First-principles data

Meep, on r2SCAN gives MgV2N3 [P6_3/mcm, No. 193] a wire-grid extinction ratio at 248 nm of 40.6 dB and a wire-grid transmittance at 248 nm of 42 %. r2SCAN meta-GGA predicts that Ta9W [Cmme, No. 67] has a density of 16.90 g/cm³, an energy above competing phases of 26 meV/atom, a cohesive energy of 7.96 eV/atom and a states at Fermi level of 1.10 per eV per atom. HSE06 hybrid DFT predicts that molybdenum trioxide (MoO3) [P6_3, No. 173] has an electronic permittivity of 4.90, a lowest optical vibration at Γ of 150 cm⁻¹ and a highest vibration at Γ, with the longitudinal shift of 1027 cm⁻¹. Experimentally, MoO3 (Pnma) has an electronic permittivity of 5.31. r2SCAN meta-GGA predicts that the (01-1) surface of Tl2ZrTa2WO11 [P-1] has an ionization energy of 6.99 eV. r2SCAN meta-GGA gives Sc23VO32 [P4/mmm, No. 123] (wavelength: 633, thickness: 10) a least plasma energy over polarisations of 3.62 eV, a ratio of the second-greatest to the greatest of the three principal plasma energies of 1, a width of the clear window above the lowest plasmon of 0.01 eV, a reflectance at 633 nm of 47 %, a plasmonic quality −ε1/ε2 at 633 nm of 0.77 and a lightness L* of 48. r2SCAN+rVV10 predicts that CuAsTeSe [P2_1/m, No. 11] has a density of 5.76 g/cm³, a cohesive energy of 3.20 eV/atom and a states at Fermi level of 0.054 per eV per atom. r2SCAN+rVV10 gives the (102) facet of Ti5NbTe2 [P-4m2, No. 115] a surface energy of 1.68 J/m2. r2SCAN, for the best-conducting or the mean polarisation predicts that Sc3PS2 [Immm, No. 71] has an energy of the lowest plasmon for the best-conducting or the mean polarisation of 1.95 eV.